Q: What does r2SCAN+rVV10 give for an N atom (in C2H6N; bonded to 2 C, and to 2 Au of the surface) of the adsorbed product of the step SiMe3(NMe2) → SiMe3* + NMe2* on pristine Au(111) (areal coverage of 0.86 per square nanometer) (remark: the real surface's full reconstruction is left out; the product may have lower forms)?
A: The bond length d(N-C) is 1.46 Å, the shortest N–Au_surf bond distance is 2.22 Å, the longest adsorbate–surface N–Au bond is 2.27 Å and the z coordinate relative to the highest non-hydrogen atom of the slab without adsorbate is 1.8 Å.

Q: What does DD-r2SCAN give for Tc on In's site in zinc-blende InP (space group F-43m) (in its lowest form at each charge)?
A: The relaxation volume of the defect with charge 0 is -15.2 Å³, the slope of the defect formation energy versus biaxial strain in the (001) plane (tensile positive) for charge state 0 is 61 meV/% and the strain derivative of the defect formation energy under uniaxial tension along [110], charge state 0 is 30 meV/%.

Q: What does GGA-PBEsol give for the band of the skeletal bend at C bonded to Co, Ir and O (mixed with the skeletal bend at Co bonded to six C and three Ir; skeletal bend at Ir bonded to C, Co and 9 Ir; the 2nd highest in wavenumber of 3 such; one mode per cell) at the reacting site after the step CoCp(CO)2 → Co(C5H5)(CO)* + CO* on bare Ir(111) (1.0 nm² cell) (remark: such values missed their lab check in r2SCAN+rVV10; the product may have lower forms)?
A: The harmonic vibrational frequency is 452 cm-1.

Q: What does GGA-PBEsol give for the band of the rock of NH2 bonded to two Hf (3 modes per cell) at the reacting site before the step N-H* + HfCl4 → N-HfCl3* + HCl on aminated m-HfO2(001) carrying 3.8 μ2-NH2 and 3.8 μ2-OH per nm² (1.1 nm² per periodic cell) (remark: such values missed their lab check in r2SCAN+rVV10)?
A: The intensity-weighted centroid of the harmonic frequencies is 559 cm-1.

Q: What does HISS give for C on Ga's site with added H near the interface of SiO2 on the polar faces of GaN (3.7 Å deep in GaN, interface 1, Ga-face (0001) GaN/SiO2) (remark: one site in one model; the passivant doesn't stay bonded at the defect; not checked against measurements)?
A: The reaction energy ΔE of passivation by atom exchange with H2 molecules, for a Fermi level in the middle of the GaN band gap (ΔE < 0 if exothermic) is -0.91 eV.

Q: What does PBEsol ΔSCF on HSE06 geometries give for an O atom (bonded to 3 Al at 1.73 to 2.07 Å; 4.2 Å into the amorphous Al2O3 from the interface) in a stack of bilayer of a-Al2O3 on top of a-In3GaZn2O8 (remark: atoms' shifts narrowly missed their lab check; one small model of the interface)?
A: The O 1s chemical shift from the average binding energy in the bulk-like region of the amorphous Al2O3 is -0.51 eV, the initial-state shift ΔE_B of the O 1s level relative to its mean in the interior of the amorphous Al2O3 is -0.36 eV and the final-state contribution to the O 1s core-level shift relative to the mean line inside the amorphous Al2O3 is -0.15 eV.

Q: What does r²SCAN give for cleavage through a sheet of In on Ga sites in the (10-10) plane of GaN (space group P63mc) (wurtzite structure, 1.51 In per nm² or 1 per 4 primitive cells of the plane, neutral cell, cut between atomic planes 1.84 Å apart, with Ga and N outermost on both sides) (remark: not checked against measurements)?
A: The W_sep(with In) − W_sep(pure) per In atom for rigid cleavage is -0.51 eV, the maximum traction under rigid separation is 36.5 GPa and the relative change in peak traction with respect to the pure crystal is -2.4 %.

Task: estimate the r2SCAN+rVV10 result for the band of the O-H stretch of OH bonded to Si (one mode per cell) at the reacting site after the step O-HfCl3* + H2 → O-HfHCl2* + HCl (earlier: HfCl4 binds at O-H and loses Cl as HCl) on α-cristobalite SiO2(101) with 4.9 single silanols per nm² (1.6 nm² cell) (remark: the product may have lower forms).
Answer: average length of the stretching bonds 0.963 Å and axial component of the bond's Cartesian interatomic force constant 49.3 eV/Å²

Q: What does rev-vdW-DF2 give for H elimination from AlH3(N(CH3)3)* on Mo(110) precovered by 8.0 Cl/nm², yielding AlH2(N(CH3)3)* + H* (slab cell with a surface area of 1.12 nm²) (remark: this method missed its lab check on clean surfaces' barriers; the barrier may be too high, as the path starts above the reactants' lowest state; the saddle has no imaginary mode on a rigid slab; the layer rearranges into a higher form than its reference, and a lower one may exist)?
A: The transition-state energy referenced to the vapor-phase reactant is -1.32 eV and the difference in gas-referenced transition-state energy between the covered and clean surfaces (covered − clean) is 2.13 eV.

Q: What does TASK on r2SCAN+rVV10 geometries give for an MFM capacitor at 0 V (ferroelectric: tetragonal P4mm BaTiO3 (001), both electrodes: Al (001)) (16 cation planes thick, ending in TiO2 below and BaO above, fcc Al strained to fit the film, started as one domain, polarized away from the top interface) (remark: the same calculation in HSE06 missed its lab check; an electrode reconstructed; carriers spilled into the film in r2SCAN+rVV10, so barriers and fields reflect a pinned band edge, not the interface)?
A: The electron barrier height for polarization directed away from the interface is -0.39 eV, the Φ_n (P pointing toward the interface) is -0.11 eV, the φ_Bp at the interface where P points from the electrode into the film is 3.00 eV and the depth of the valence-band maximum below the electrode Fermi level (P toward the interface) is 2.72 eV.

Q: What does HSE06 on r2SCAN geometries give for a Ga atom (bonded to 6 O at 1.90 to 2.18 Å) in amorphous Ga2O3 (defect-free, quenched sample 8) (remark: such values missed their lab check; a learned potential made the glass)?
A: The C_Q(⁷¹Ga) is 18.1 MHz.

Q: What does r2SCAN molecular dynamics give for the recoil ejection of O from the surface of initially clean Cu(111) surface with O at a coverage of 9.1 × 10¹⁴ cm⁻² (7.426 eV O recoil perpendicular to and away from the surface, site 1.45 Å below the outermost atom, 4 O–Cu surface bonds, cell area 0.66 nm², 0 K, one run)?
A: The O kinetic energy perpendicular to the surface at 5.8 fs is 6.59 eV, the O kinetic energy perpendicular to the surface at 12.15 fs is 5.13 eV, the O kinetic energy perpendicular to the surface at 18.14 fs is 4.06 eV, the O kinetic energy perpendicular to the surface at 26.28 fs is 3.05 eV, the O kinetic energy perpendicular to the surface at 35.59 fs is 2.23 eV and the O kinetic energy perpendicular to the surface at 46.14 fs is 1.60 eV.